Calculated properties

Crystal	Space group	Method	Remark	Result	experimental value
Pd$_3$RhSc$_4$	P4/mmm	PET-MAD-S 1.6 (machine-learned potential)	-	c$_{44}$ 44.29 GPa; ν (Hill average) 0.332; speed of sound (longitudinal, polycrystalline) 4.782 km s⁻¹; shear sound speed (polycrystalline) 2.397 km s⁻¹; Debye temperature (elastic) 308.2 K	-
SbH$_4$I	P4/nmm	vdW-DF-C09	-	c$_{44}$ 16.57 GPa; ω$_{max}$(Γ) of the simulation cell 1840 1/cm; ν (Hill average) 0.301	-
In$_3$CuCo	P3m1	SevenNet-0 (machine-learned potential)	-	c$_{44}$ 20.68 GPa; ν (Hill average) 0.401; speed of sound (longitudinal, polycrystalline) 3.779 km s⁻¹; shear sound speed (polycrystalline) 1.538 km s⁻¹; Debye temperature (elastic) 195.6 K	-
RhW	P4/mmm	PET-OMAD-S (machine-learned potential)	-	c$_{44}$ 170.4 GPa; ν (Hill average) 0.280; speed of sound (longitudinal, polycrystalline) 5.291 km s⁻¹; shear sound speed (polycrystalline) 2.923 km s⁻¹; Debye temperature (elastic) 398.2 K	-
CoFe$_3$Ta$_2$	P6$_3$/mmc	EAM (force field)	-	c$_{44}$ 74.54 GPa; ν (Hill average) 0.330; speed of sound (longitudinal, polycrystalline) 5.071 km s⁻¹; shear sound speed (polycrystalline) 2.552 km s⁻¹; Debye temperature (elastic) 362.1 K	-
BaFeRhAs2	I-4m2	SevenNet-0 (machine-learned potential)	-	c$_{44}$ 19.39 GPa; ν (Hill average) 0.331; speed of sound (longitudinal, polycrystalline) 3.494 km s⁻¹; shear sound speed (polycrystalline) 1.755 km s⁻¹; Debye temperature (elastic) 211.5 K	-
MgPtIn	F-43m	PBEsol	-	c$_{44}$ 22.76 GPa; ν (Hill average) 0.381; speed of sound (longitudinal, polycrystalline) 3.742 km s⁻¹; shear sound speed (polycrystalline) 1.641 km s⁻¹; Debye temperature (elastic) 200.6 K	-
PdNiTi$_2$	Cmmm	EAM (force field)	doubtful: it relaxed to a cell whose proportions differ from the given one's by over 8%	c$_{44}$ 81.28 GPa; ν (Hill average) 0.386; speed of sound (longitudinal, polycrystalline) 4.922 km s⁻¹; shear sound speed (polycrystalline) 2.124 km s⁻¹; Debye temperature (elastic) 286.9 K	-
ST12 germanium	-	PET-OMAD-S (machine-learned potential)	-	c$_{44}$ 36.22 GPa; ν (Hill average) 0.236; H$_V$ (empirical estimate) 5.304 GPa; speed of sound (longitudinal, polycrystalline) 4.131 km s⁻¹; shear sound speed (polycrystalline) 2.428 km s⁻¹; Debye temperature (elastic) 294.0 K	Ge (Fd-3m): longitudinal speed of sound 5.41 km/s; Ge (cubic, Fd-3m): Poisson's ratio 0.278, transverse speed of sound 3.2 km/s; Ge (diamond, Fd-3m): Knoop hardness 800 kgf/mm², or 7.85 GPa (298 K), Debye temperature 370 K
Pt$_3$Co$_3$Ti$_2$	R-3m	MACE-MPA-0 (machine-learned potential)	-	c$_{44}$ 111.2 GPa; ω$_{max}$(Γ) of the simulation cell 274.4 1/cm; ν (Hill average) 0.280; speed of sound (longitudinal, polycrystalline) 5.595 km s⁻¹; shear sound speed (polycrystalline) 3.092 km s⁻¹; Debye temperature (elastic) 428.4 K	-
CrGaInScO$_6$	R3	HSE06	-	c$_{44}$ 93.02 GPa; largest on-site spin moment 2.612 Bohr magnetons; alloy formation enthalpy from the R3 parent compounds ScIn$_2$CrO$_6$ and ScGa$_2$CrO$_6$ 4.182 meV atom⁻¹; ν (Hill average) 0.306; speed of sound (longitudinal, polycrystalline) 7.570 km s⁻¹; shear sound speed (polycrystalline) 4.001 km s⁻¹	-
Cu$_3$Co$_2$Zr$_3$	P-62m	MACE-MPA-0 (machine-learned potential)	-	c$_{44}$ 52.75 GPa; ν (Hill average) 0.336; speed of sound (longitudinal, polycrystalline) 5.140 km s⁻¹; shear sound speed (polycrystalline) 2.553 km s⁻¹; Debye temperature (elastic) 338.7 K	-